Simulation summary

At the HSE06 on r²SCAN geometries level, an O atom (bonded to 1 In and 2 Ga at 1.88 to 2.11 Å) in amorphous In-Ga-Zn-O (In:Ga:Zn = 2:2:1) (defect-free, quenched sample 7) (remark: such values missed their lab check; a learned potential made the glass) shows a C_Q (e²qQ/h) of ¹⁷O of 4.73 MHz.